DFT results

aqueous-phase [Fe(C6H5O7)(H2O)3]−, octahedral, quintet, ligand bound by 1 alcohol OH and 2 carboxyl O, protonated at coordinated alcohol O; ligand, in any protonation state: citrate; B3LYP-D4/C-PCM with no outer waters; shortest iron–carboxyl oxygen bond length 2.058 angstrom; Fe–O(ligand carboxyl) bond length (max.) 2.105 angstrom; bond length from Fe to the ligand's alcohol OH 2.151 Å; shortest iron–water bond length 2.170 angstrom; Fe–H2O bond length (max) 2.193 angstrom
bare W(110), reaction C6H6N* + H2 → aniline + H* at a full inhibitor layer of aniline (bound by aniline → C6H6N* + ½ H2; 2.0 per nm²), 1.48 nm² cell, gas at 10 Pa; transition-state theory on r2SCAN+rVV10 (remark: this method missed its lab check on layers' densities and losses; a barrierless path may exist; includes a rearrangement of the surface; the adsorbed molecule has a nearly broken bond; the saddle covers only part of the step); Arrhenius activation energy Ea with the adsorbed state as initial state, T = 250 °C 0.17 eV; log10 of the first-order pre-exponential factor for reaction of the adsorbed species in s⁻¹ at 250 °C 12.9; log10 of the forward rate constant from the adsorbed state (s⁻¹) at 250 °C 11.3
polar o-phase (Pca21) ZrO2 (101) film with 8 layers of metal ions and vacuum on both sides, in-plane lattice biaxially strained by +1.5%, c is the polar axis, negative face decorated with H⁺ and positive face with OH⁻, each at 1 per 38 Å²; r2SCAN+rVV10 (remark: not checked against measurements); average cation Bader charge in cation layer 7 (counted from the positive polar surface) 2.68 e; average cation Bader charge in cation layer 8 (counted from the positive polar surface) 2.61 e
aqueous cleavage of the Hf-O bond of HfF3-OSi(OH)3 (a cluster model of a silicate of Hf) by water, hydrolytic cleavage in neat water with 3 additional explicit waters; LC-ωPBE-D3(BJ)/SMD//B3LYP-D4 (remark: this method missed its lab check; rough, as its top isn't a saddle; the metal has fewer neighbors than in many solids, so may react far more easily than its film; the metal may hold too few waters; ωB97M-V's barriers on metals are below measured ones; forms with a further bridge, which can be much lower, were left out); Gibbs free energy barrier at 25 °C (largest rise from the reactants or any preceding minimum) 67.4 kJ mol⁻¹; log10 of the Eyring rate constant per bond (s⁻¹) in pure water at 25 °C 1.0
F⁻ formation from gaseous InF3(C2H4) by electron-induced ion-pair dissociation, leaving InF2(C2H4)⁺; ωB97M-V//ωB97X-D3(BJ) (remark: not checked against measurements); thermodynamic threshold (T = 0 K) 9.05 eV
bare monoclinic HfO2(001), ordered monolayer of the amine C8H19N (R-NH2 → RNH2*, R = octyl); r2SCAN+rVV10 on rev-vdW-DF2 geometries (remark: not checked against measurements; a small difference, which magnifies errors; at one density or more, includes a rearrangement of the surface); ΔE_rxn per additional molecule for a coverage change from 2.53 to 3.79 nm⁻² (exothermic if negative) -1.9 eV
cyclo[CH2CH2CH2CH2CH2](ads) → cyclo[CH2CH2CH2CH2CH](ads) + H(ads) on the mixed Ru/Si-terminated (110) surface of CsCl-structured RuSi; r2SCAN+rVV10//rev-vdW-DF2 (remark: not checked against measurements); ΔEr (each adsorbed species calculated separately) 0.65 eV
3C-GaP, P_i defect, q = +1, point group Cs; r2SCAN meta-GGA (remark: further local modes may be missing); ⟨d(P–P)⟩ over 2 P neighbors of the defect P (64-site cell, single k-point) 2.193 angstrom; total magnetic moment (spin contribution) 0 Bohr magnetons
polar o-HfO2 with 6.25% of the cations replaced by Si, (111)-oriented film at -1% biaxial strain, single Hf30Si2O64 special quasirandom structure; HSE06 on r2SCAN+rVV10 geometries (remark: not checked against measurements); calculated band gap (counting any defect levels) 6.01 eV
zinc-blende GaAs (space group F-43m), vacancy on Ga's site, charge -3; HSE06 hybrid DFT (remark: from a small supercell, whose images affect the defect strongly; a lower structure may have been missed; this charge state may not be the stable one); vacancy–As distance (4 nearest As atoms) 2.19 angstrom
Sn substituting for one Si atom at a depth of 3.0 Å in Co/Si-terminated CoSi(100); RPBE on rescaled rev-vdW-DF2 geometries (remark: the same calculation in rev-vdW-DF2 missed its lab check on pure metals); energy of the impurity at this site relative to the same kind of site 4.4 Å deep (negative means more stable here) -0.11 eV
O⁻ production by DEA to gas-phase GeO2 with GeO as the neutral fragment; CCSD(T)//ωB97X-D3(BJ) (remark: not checked against measurements); thermodynamic threshold (T = 0 K) 1.58 eV
clean Ru(0001), inhibitor layer of butanal (bound by butanal → C4H7O* + ½ H2), supercell area of 1.57 nm²; rev-vdW-DF2//r2SCAN+rVV10 (remark: r2SCAN+rVV10 missed its lab check on layers' densities and losses); reaction energy per additional molecule on increasing the coverage from 0 to 0.6 nm⁻² -1.35 eV; reaction energy per additional molecule on increasing the coverage from 0.6 to 1.3 nm⁻² -1.26 eV; reaction energy per additional molecule on increasing the coverage from 1.3 to 1.9 nm⁻² -1.40 eV; reaction energy per additional molecule on increasing the coverage from 1.9 to 2.5 nm⁻² -1.22 eV; reaction energy per additional molecule on increasing the coverage from 2.5 to 3.2 nm⁻² -0.93 eV; reaction energy per additional molecule on increasing the coverage from 3.2 to 3.8 nm⁻² -0.95 eV
bare NiSi(010), in the setting Pnma, whose b is the shortest axis, Si atom (bonded to 3 H and N, and to 2 Ni of the surface) of intact adsorbed trisilylamine, coverage 0.89 per nm²; r2SCAN ΔSCF on r2SCAN+rVV10 geometries (remark: its lab check passed, but had no case like this; the thin slab distorts; the surface is metastable, as it has a lower form; partly dissociated, with a bond stretched by over 18%; at best metastable, as a reacted form is lower); Si 2p3/2 core-level binding energy (CLBE, Fermi-level reference, aligned to one measured peak) 101.11 eV; Si 2p3/2 core-level shift with respect to the substrate line 1.54 eV; Si 2p3/2 core-level shift excluding final-state screening, relative to the same line of the substrate 0.84 eV; relaxation contribution to the Si 2p3/2 chemical shift with respect to the substrate peak 0.70 eV
amorphous InGaZnO4 of low density (4.75 g/cm³), 96 O atoms, defect-free, quenched sample 3; r2SCAN meta-GGA (remark: not checked against measurements; a learned potential made the glass); average initial-state O 1s binding energy shift of the 4 atoms bonded to 2 In and 2 Zn, relative to the average over all O atoms -0.07 eV; average initial-state O 1s binding energy shift of the 5 atoms coordinated by 3 In, relative to the average over all O atoms -0.45 eV; average initial-state O 1s binding energy shift of the 3 atoms bonded to 3 In and 1 Zn, relative to the average over all O atoms 0.02 eV; average initial-state O 1s binding energy shift of the 15 atoms bonded to 1 In and 2 Ga, relative to the average over all O atoms 0.19 eV; avg. O 1s ΔBE vs. overall mean (initial state, 14 sites bonded to 1 In + 1 Ga + 1 Zn) -0.09 eV; avg. O 1s ΔBE vs. overall mean (initial state, 3 sites bonded to 1 In + 1 Ga + 2 Zn) 0.57 eV
interstitial H near the interface of SiO2 on the polar faces of 4H-SiC, 0.3 Å into the amorphous SiO2 from interface 2, the C face, (000-1), of 4H-SiC against SiO2, bonded to 1 C + 1 Si at charge +1, bonded to 1 Si at charge -1; HSE06 hybrid DFT (remark: one site in one model; shallow levels aren't counted; its depth differs with its charge); stable charge state at the VBM of 4H-SiC 1 e; q at EF = E_CBM (4H-SiC) -1 e
Co (space group P6_3/mmc, hexagonal), (0001) cleavage through a layer of substitutional Ti on Co sites, Ti areal density 4.78 nm⁻², i.e. 1 per 4 in-plane primitive cells, uncharged cell, interlayer spacing 1.98 Å at the cut; r2SCAN+rVV10 on rescaled PBEsol geometries (remark: not checked against measurements); change in unrelaxed cleavage energy per Ti atom with respect to the pristine crystal -0.04 eV; σ_max of the rigid traction–separation curve (estimated at the PBEsol peak position) 35.4 GPa; relative change in peak traction with respect to the pure crystal, estimated at the PBEsol peak opening -3.8 %
amorphous SiO2 with 4.1 OH per nm², reaction [CH3O3S]* + MoO2Cl2 → Cl* + [CH3O3S]MoO2Cl at a full inhibitor layer of methanesulfonic acid (bound by MeSO3H + OH* → CH3SO3* + H2O; 3.4 per nm²), 1.45 nm² cell; rev-vdW-DF2//r2SCAN+rVV10 (remark: not checked against measurements; an unconfirmed saddle; one patch of a glass that a learned potential made; the slab has a lower form); transition-state energy referenced to the reactants at infinite separation 1.04 eV; Ea from the adsorbed state 1.49 eV
clean Mo(110), inhibitor layer of 1-hexyne (bound by BuCCH → C6H9* + ½ H2), supercell area of 1.54 nm²; optB88-vdW//r2SCAN+rVV10 (remark: r2SCAN+rVV10 missed its lab check on layers' densities and losses); saturation packing density, limited by available sites or by a loss of over 2.0 eV in energy gain relative to the first molecule 5.9 molecules per nm²
the gas-phase oxidative addition PtCl2(CO) + Si2H6 → Pt(SiH3)2Cl2(CO); transition-state theory with Eckart tunneling on PW6B95-D3(BJ)//ωB97X-D3(BJ) (remark: the same calculation in ωB97M-V missed its lab check on rates; in ωB97M-V at 300 °C it's limited by collisions, so only an upper bound; overstated, as the saddle lies below the reactants; may be far slower at low pressure); log10 rate constant (cm3 molecule-1 s-1, 100 °C, high-P limit) -9.5; log10 rate constant (cm3 molecule-1 s-1, 200 °C, high-P limit) -9.5; log10 rate constant (cm3 molecule-1 s-1, 300 °C, high-P limit) -9.4; log10 rate constant (cm3 molecule-1 s-1, 400 °C, high-P limit) -9.5
4H-SiC (space group P63mc), Cl on C's site next to a vacancy of C, on the hexagonal site of C and the hexagonal site of C, net spin 0 μB at charge +1 and 1 μB at charge 0; r2SCAN meta-GGA (remark: this method missed its lab check); donor level (+/0) above Ev 2.07 eV; donor level (+/0) below Ec 0.54 eV
polar orthorhombic ZrO2 (space group Pca2_1) with 3.12% of the cations replaced by Y and 3.12% by Nb, no applied stress, one quasirandom Zr30YNbO64 supercell, single-domain homogeneous reversal by way of the T phase (P4_2/nmc); r2SCAN+rVV10; average anion displacement during polarization switching, measured against the cations 0.573 angstrom; Z* of an anion averaged over its travel -1.97 e
layered hexagonal phase of Ga0.75Sc0.25N with an yttrium cation fraction of 16.7%, constrained to stay flat, no applied stress, one SQS realization with cell contents Ga28Sc12Y8N48; DFT-LDA (remark: the same calculation in HSE06 missed its lab check); calculated band gap (counting any defect levels) 1.47 eV
amorphous Si3N4 with 4.3 NH2 and 4.3 NH per nm², MoO2Cl2 adsorbed on a full inhibitor layer of dichlorodimethylsilane (bound by SiMe2Cl2 + H* → SiC2H6Cl* + HCl; 2.6 per nm²), 1.16 nm² cell, gas at 10 Pa; transition-state theory on HSE06-D3(BJ)//r2SCAN+rVV10 (remark: not checked against measurements; one patch of a glass that a learned potential made; the slab has a lower form; with estimated vibrations); log10 of the fractional coverage of physisorbed or chemisorbed intact molecules in equilibrium with the gas at 400 °C, not counting reactions -7.4
wurtzite Al0.67Sc0.33N with 2.08% Ca and 2.08% Si on the cation sublattice, no applied stress, one SQS realization with cell contents Al30Sc16SiCaN48; DFT-LDA (remark: the same calculation in r2SCAN+rVV10 missed its lab check); kt^2 25.5 %
reaction Mo((CH3)3CN)2(N(CH3)2)* → Mo((CH3)3CN)2* + N(CH3)2* on Si-terminated hexagonal MoSi2(10-11); harmonic transition-state theory on rev-vdW-DF2 (remark: this method missed its lab check on barriers); log10 k_fwd (s⁻¹) at 200 °C 9.9; log10 k_fwd (s⁻¹) at 300 °C 10.5; log10 k_fwd (s⁻¹) at 400 °C 10.9; common logarithm of the rate constant of the back reaction in s⁻¹ per site, at 300 °C and unit coverages 6.1
clean CoSi2(111) with the surface stacking sequence Si/Co/Si, N atom (bonded to 2 Si and 2 Co of the surface) of reacted NF3 (split into N (on Co and Si) and 3 × F (on Si)), 0.91 nm⁻² coverage; r2SCAN ΔSCF on r2SCAN+rVV10 geometries (remark: its lab check passed, but had no case like this; other products may be lower); N 1s core-level binding energy (CLBE, Fermi-level reference, aligned to one measured peak) 396.78 eV
substitutional Si on Ru sites at the RuAl(110)/TiN(111) interface (Ti-terminated TiN), 1 solute per 1.64 nm², 13:21 surface unit cell match, twist angle 11.3°, TiN strain 1.7% and -1.2%; RPBE (remark: not checked against measurements; an idealized interface, with no sites tried inside the TiN); energy of the solute at its most stable segregation site minus that on a substitutional site in bulk RuAl -0.51 eV
gaseous IrMe(CO)⁺, doublet, cation of: carbonyl(methyl)iridium; ωB97X-D3(BJ); Hirshfeld charge on Ir 0.65 e; Hirshfeld charge of the methyl ligand 0.14 e; charge on the carbonyl ligand from Hirshfeld population analysis 0.22 e; integrated spin density on the Ir atom (Hirshfeld partitioning) 0.99; Hirshfeld spin population on the methyl ligand 0.00; Hirshfeld Nα − Nβ for the carbonyl ligand 0.01
an isolated pair of neutral Pd and Re atoms, lowest electronic state found, relative to the separate atoms; scalar-relativistic PBE0 (remark: not checked against measurements; lacks spin-orbit coupling, which matters here); two-body interaction energy at 1.1 Å separation 148.4 eV; two-body interaction energy at 1.2 Å separation 91.03 eV; two-body interaction energy at 1.3 Å separation 55.79 eV; two-body interaction energy at 1.4 Å separation 34.11 eV; two-body interaction energy at 1.5 Å separation 20.85 eV; two-body interaction energy at 1.6 Å separation 12.81 eV
Al3YN4 (space group Cm, monoclinic), Co_i defect, ordered alloy, at the chemical-potential limit that minimizes the defect formation energy, μ_Co = 0 eV referenced to the element; r2SCAN with HSE06 band edges (remark: a lower state may be missing; not checked against measurements); energy of formation for net charge +2 with the electron chemical potential at the VBM -1.15 eV; energy of formation for net charge +1 with the electron chemical potential at the VBM 0.22 eV; energy of formation for net charge 0 with the electron chemical potential at the VBM 2.82 eV; energy of formation for net charge -1 with the electron chemical potential at the VBM 6.07 eV; formation energy with the Fermi level at midgap 2.07 eV
zinc-blende ZnTe, Cd_Zn defect, neutral charge state; PBEsol (partly with r2SCAN force constants) + T-matrix and Boltzmann transport (remark: the same calculation in r2SCAN missed its lab check; a lower structure may have been missed; this charge state may not be the stable one); defect concentration at which κ_latt(300 K) is 10% below its defect-free value 2.8e+19 cm^-3; defect concentration at which κ_latt(300 K) is 50% below its defect-free value 4.9e+20 cm^-3